Computed values

crystal & functional & remark & electron barrier height [eV] & hole barrier height [eV] \\
\hline
P6/mmm AlB$_{2}$ (0001) on top of I$\bar{4}$2m Zr$_{3}$GeO$_{8}$ (101), lattice match 2 & r2SCAN+rVV10 with HSE06 band edges & this method failed a lab check: a barrier's change between two metals on one substrate & 1.11 & 4.60 \\